DFT results

Calculations on PbBiO2Cl [Cmcm] with r²SCAN+rVV10, corrected for spin-orbit coupling yield a ΔHf of -1.35 eV/atom.
With hybrid DFT (HSE06), we obtain for A15 Mo3Si [Pm-3n] a ΔHf of -0.34 eV/atom. In the lab, it shows a formation enthalpy of -116.5 kJ/mol (cubic).